IGZO (P2/m), complex formed by an aluminum-for-gallium substitution and a nitrogen-for-oxygen substitution, Ga and Zn ordered in rows, charge +2, spin 1/2, on the O site with 2 Ga and 2 Zn at a mean 1.99 Å, about Cs symmetry, nucleus: Ga with 5 O at 1.87 to 2.17 Å, 4.23 Å from the atom with the most spin, mean of 2 alike by DD-PBE0 on HSE06 geometries (remark: the isotropic part lacks core polarization) => gallium-69 contact hyperfine constant -2.30 MHz, b(⁶⁹Ga) (axial hf term, A∥ = a + 2b) 0.20 MHz
diamond cubic silicon, Cl_i diffusion, path: the lowest for long-range travel, charge +1 by hybrid DFT (HSE06) (remark: the same calculation in r2SCAN missed its lab check) => lowest principal value of the migration dipole tensor, P_saddle − ⟨P_ground⟩ with the ground state averaged over its orientations (positive when it dilates the lattice) -3.4 eV, intermediate principal component of the activation elastic dipole, saddle point minus orientation-averaged ground state (positive if it expands the crystal) -0.3 eV, maximum eigenvalue of the elastic dipole difference P_saddle − ⟨Pgs⟩, with ⟨ ⟩ the average over orientations (positive = expansive) 8.7 eV
bare ruthenium(0001), reaction Hf(NMe2)4 → Hf(NMe2)3* + NMe2* (Hf(NMe2)4 = tetrakis(dimethylamido)hafnium) at a full inhibitor layer of methanesulfonic acid (bound by MeSO3H → CH3SO3* + ½ H2; 5.7 per nm²), less one molecule per cell,, in-plane cell area 1.57 nm², pressure of the gas 10 Pa by transition-state theory on r²SCAN+rVV10 (remark: not checked against measurements; from a constrained structure, not a true saddle; with estimated vibrations) => base-10 logarithm of the Arrhenius A factor for reaction from the adsorbed precursor state in s⁻¹ at 250 °C 13.1, log10 of the forward rate constant from the adsorbed state (s⁻¹) at 250 °C -34.1
Al3Ni (Pnma), geometry optimized at the r²SCAN level, axis convention c < a < b by HSE06 + Boltzmann transport with a constant mean free path (remark: the same calculation in r2SCAN missed its lab check; a component's sign depends on the scattering that is assumed) => ordinary Hall coefficient R0 at 295 K in a weak field parallel to a (negative for electron-like carriers) 6.88 ×10⁻¹⁰ m³/C, ordinary low-field Hall coefficient RH for B ∥ b at 295 K (negative for electrons) 1.94 ×10⁻¹⁰ m³/C, low-field ordinary Hall coefficient RH at 295 K for B ∥ c 3.31 ×10⁻¹⁰ m³/C, orientation-averaged normal Hall coefficient at 295 K (low field, negative for n-type conduction) 4.04 ×10⁻¹⁰ m³/C
Ca and Sn co-doped wurtzite GaN (8.33% and 8.33% of cation sites, respectively), 0 GPa, Ga40Ca4Sn4N48 quasirandom supercell, single configuration by DFT-PBEsol (remark: not checked against measurements) => a-axis lattice parameter 3.257 Å, c-axis length 5.267 Å
a single Rh adatom at an A step (with a square microfacet), with Bi in every second site of its edge, of Rh(111) by r²SCAN+rVV10 (remark: the adatom is metastable, as it's lower once it enters or rearranges the surface; the slab's magnetism may be an artefact; the added element's arrangement is assumed) => adatom energy at the step bottom relative to the terrace -0.964 eV
β-silicon nitride (P6_3/m), complex formed by a silicon-on-nitrogen antisite and a hydrogen interstitial, lowest-energy configuration for each charge state by DFT (r2SCAN) (remark: the pair may not be bound; not checked against measurements) => minimum principal component of the elastic dipole tensor, charge state +2, Fermi level at the valence band maximum (positive for expansion) 7.3 eV, intermediate principal value of the elastic dipole tensor (positive = expansive) for charge state +2, Fermi level at the VBM 38.7 eV, maximum principal elastic dipole, charge +2, EF − E_VBM = 0 (positive for expansion) 38.7 eV
molybdenum (Im-3m), free-standing (110) slab, 1.12 nm thick,, 5 atomic planes, ordered array of 7.1 Cl adatoms per nm² on the upper surface by PBEsol on rescaled r²SCAN geometries (remark: not checked against measurements; the adsorbed atoms are so close that they probably repel and overlap) => [E(slab + n Cl) − E(slab) − (n/2) E(Cl2)]/n without ZPE -2.78 eV
ruthenium aluminide (Pm-3m), free-standing (110) slab, 0.42 nm thick,, 2 monolayers by RPBE on rescaled r²SCAN geometries => density of states at the Fermi level 0.953 states/(eV atom)
gas-phase reaction MoOF4 + SiH3OH → MoO(OSiH3)F3 + HF, second reactant: a molecular model of a lone silanol, in its smallest model; surface modeled: silica by ωB97X-D3(BJ) => ΔS_rxn at 298 K and 1 bar -3.7 J/(mol K), ΔZPE_rxn -4.5 kJ mol⁻¹
the gas-phase reaction TiF4(thf) → TiF4 + THF, thf: tetrahydrofuran by a collision-limit estimate on CCSD(T)//PBE0-D3(BJ) (remark: not checked against measurements) => log10 of the upper-bound first-order rate constant (s⁻¹) in the high-pressure limit at 200 °C 9.2, log10 of the upper-bound first-order rate constant (s⁻¹) in the high-pressure limit at 300 °C 10.8, log10 of the upper-bound first-order rate constant (s⁻¹) in the high-pressure limit at 400 °C 11.8
the aqueous cleavage of the Si-O bond of Si(OH)2F-OSi(OH)3 (a cluster model of SiO2) by water (helped by H2SO4), 3 further explicit waters, etchant at 1 mol/L, its parts already together, associative path by PBE0-D3(BJ)/SMD//B3LYP-D4 (remark: this method missed its lab check) => Gibbs free energy change for forming the third intermediate (adduct) from the isolated reactants at 25 °C 53.4 kJ mol⁻¹, G_rel of the 4th TS (Si–O bond-breaking step, 25 °C, separated reactants as reference) 56.7 kJ mol⁻¹, Gibbs free energy change from the separated reactants to the product complex at 25 °C 22.8 kJ mol⁻¹
an isolated pair of neutral Zr and Hg atoms, lowest electronic state found by scalar-relativistic r²SCAN => splitting between the two lowest-energy electron configurations found (R = 2.6 Å) 0.27 eV, splitting between the two lowest-energy electron configurations found (R = 2.8 Å) 0.18 eV
gas-phase dissociative electron attachment e⁻ + MoCl2(OMe) → MoCl(OMe) + Cl⁻ by PBE0-D3(BJ)//ωB97X-D3(BJ) (remark: not checked against measurements) => 0 K thermochemical limit for the reaction 0.69 eV
the gas-phase reaction NiCl2(PMe3)2 → NiCl(PMe3)2 + Cl by CCSD(T)//PBE0-D3(BJ) (remark: a ground state's spin is unsure) => DH_298 (bond dissociation enthalpy) 338.9 kJ mol⁻¹
(101)-oriented α-cristobalite SiO2 with a single-silanol surface concentration of 4.9 × 10¹⁴ cm⁻², Ga atom (in C6H19GaN3; bonded to 3 N, and to O of the surface) of reacted Ga(NMe2)3 (turned into C6H19GaN3 (with H from the slab, on O)), adsorption density 0.61 nm⁻² by PBEsol ΔSCF on r²SCAN+rVV10 geometries (remark: not checked against measurements; other products may be lower) => core-level Ga 2p3/2 binding-energy shift (relative to Ga bonded to 3 N in gaseous Ga(NMe2)3) 0.51 eV